Simulation summary

r2SCAN+rVV10 gives the reaction H2O(g) → OH* + H* (dissociative adsorption; OH goes to the Si adatom and H to the Si rest atom) at an adatom and the nearest rest atom (bare Si and bare Si) on clean Si(111)-2×2 with adatoms (slab area 1.54 nm² per cell) a change in zero-point energy from the adsorbed initial state to the transition state of -0.12 eV, a ZPE correction to the TS energy (relative to separated reactants) of -0.04 eV, a change in zero-point energy upon adsorption, before any reaction of 0.07 eV and a zero-point correction to the reaction energy (from the separated reactants to the product) of 0.02 eV.

r2SCAN+rVV10 gives the reaction GeH4(g) → GeH3* + H* (dissociative adsorption; GeH3 goes to the Ge rest atom and H to the Ge adatom) at an adatom and the nearest rest atom (bare Ge and bare Ge) on 2×2 adatom structure of clean Ge(111) (periodic surface cell, 1.66 nm²) a change in activation energy on including ZPE, with the adsorbed state as the initial state of -0.05 eV, a ZPE correction to the transition state energy, referenced to the separated reactants of -0.04 eV, a ZPE(adsorbed state before reaction) − ZPE(separated reactants) of 0.02 eV and a ΔE_ZPE of the product state, referenced to the separated reactants of 0.02 eV.

r2SCAN+rVV10 predicts that the reaction O-H* + O-WF5* → (O)2WF4* + HF (later ligand exchange; following O-H* + WF6 → O-WF5* + HF; the grafted W is bonded to one O of the surface) on amorphous SiO₂ surface with an OH density of 4.1 nm⁻² (periodic surface cell, 1.45 nm²) (remark: one patch of a glass that a learned potential made) has a ΔZPE‡ of -0.04 eV and a zero-point energy correction to the reaction energy to the separated products of -0.10 eV.

r2SCAN+rVV10 gives the ligand transfer F* + BCl3 → Cl* + BFCl2, which hands Cl to a top In atom (originally bonded to 6 F; already with 1 Cl in place of as many F) on InF₃(01-12) surface (1.17 nm^2 surface supercell) a ZPE(TS) − ZPE(adsorbed state) of 0.00 eV, a ZPE correction to the transition-state energy (vs. separated reactants) of 0.00 eV, a ZPE correction to E_ads before reaction of 0.03 eV and a ΔE_ZPE for the reaction, from isolated reactants to isolated products of 0.02 eV.

r2SCAN+rVV10 gives the reaction O-H* + SiMe3(NMe2) → O-SiMe3* + HNMe2 (first ligand exchange) on hydroxylated α-Al2O3(0001), with 5.1 terminal OH and 5.1 bridging OH per nm² (periodic surface cell, 1.37 nm²) a change in activation energy on including ZPE, with the adsorbed state as the initial state of -0.04 eV, a ZPE correction to the transition state energy, referenced to the separated reactants of -0.03 eV, a ZPE(adsorbed state before reaction) − ZPE(separated reactants) of 0.02 eV and a change in zero-point energy from the separated reactants to the separated products of 0.07 eV.

r2SCAN+rVV10 predicts that the reaction AsH3(g) + Cl* → AsH2* + HCl(g) (exchange with a surface group; the two bonds swap partners) at a surface Ge atom next to Si on Cl:Si(001)-2×1 (slab area 2.36 nm² per cell) has a change in zero-point energy from the adsorbed initial state to the transition state of -0.03 eV, a ZPE correction to the TS energy (relative to separated reactants) of -0.01 eV, a change in zero-point energy upon adsorption, before any reaction of 0.02 eV and a ZPE(separated products) − ZPE(separated reactants) of -0.01 eV.

r2SCAN+rVV10 predicts that the reaction GeH4(g) + Cl* → H* + GeH3Cl(g) (exchange with a surface group; the two bonds swap partners) at a surface Si atom on Cl/Si(001)-(2×1) with one subsurface C atom under the active site (periodic surface cell, 2.36 nm²) has a change in activation energy on including ZPE, with the adsorbed state as the initial state of 0.01 eV, a ZPE correction to the transition state energy, referenced to the separated reactants of 0.03 eV, a ZPE(adsorbed state before reaction) − ZPE(separated reactants) of 0.02 eV and a change in zero-point energy from the separated reactants to the separated products of 0.04 eV.

r2SCAN+rVV10 predicts that the ligand transfer F* + HCOOH → HCOO* + HF, which hands HCOO to a top Hf atom (originally bonded to 5 F and 1 O) on amorphous HfO₂ (6.7 F nm⁻²) (1.19 nm^2 surface supercell) (remark: one patch of a glass that a learned potential made; the surface is metastable, as it has a lower form) has a ZPE(TS) − ZPE(adsorbed state) of -0.09 eV, a ZPE correction to the transition-state energy (vs. separated reactants) of -0.02 eV, a ZPE correction to E_ads before reaction of 0.08 eV and a ΔE_ZPE for the reaction, from isolated reactants to isolated products of -0.07 eV.

r2SCAN+rVV10 predicts that the reaction N-H* + ZrCl4 → N-ZrCl3* + HCl (first ligand exchange) on β-Si₃N₄(0001) with mixed NH₂ (6.0 per nm²) and NH (6.0 per nm²) termination (periodic surface cell, 1.50 nm²) (remark: other bonds change too) has a change in activation energy on including ZPE, with the adsorbed state as the initial state of -0.13 eV and a ZPE(adsorbed state before reaction) − ZPE(separated reactants) of 0.05 eV.

r2SCAN+rVV10 predicts that the reaction In (adatom) + Sb (top layer) → In (top layer) + Sb (adatom) (an adatom's exchange into the top layer) on clean antimony-terminated silicon (001) surface, 2×1 (periodic surface cell, 2.36 nm²) (remark: its electronic state is in doubt) has a ΔZPE‡ of 0.00 eV and a ZPE(final state) − ZPE(initial state) of 0.01 eV.

r2SCAN+rVV10 predicts that the reaction AlMe3 → AlMe2* + Me* (dissociative adsorption) on clean TiN(100) (periodic surface cell, 1.16 nm²) (remark: its electronic state is in doubt) has a change in activation energy on including ZPE, with the adsorbed state as the initial state of -0.05 eV, a ZPE correction to the transition state energy, referenced to the separated reactants of -0.02 eV, a ZPE(adsorbed state before reaction) − ZPE(separated reactants) of 0.04 eV and a ΔE_ZPE of the product state, referenced to the separated reactants of -0.01 eV.

r2SCAN+rVV10 gives the reaction Ta(NMe2)5 → Ta(NMe2)4* + NMe2* (dissociative adsorption) on bare Ru(0001) (1.01 nm² cell) (remark: crowded by its periodic images) a change in activation energy on including ZPE, with the adsorbed state as the initial state of -0.03 eV and a ZPE correction to the transition state energy, referenced to the separated reactants of -0.08 eV.

r2SCAN+rVV10 gives the etch step *RhF3 + *F → RhF4(g) (the Rh is an adatom, and takes F from the terrace) on Rh(111) with 4.0×10¹⁴ cm⁻² F adsorbed on the terrace (0.99 nm^2 surface supercell) (remark: r2SCAN+rVV10's magnetism here may be an artefact) a zero-point energy correction to the barrier height of -0.01 eV.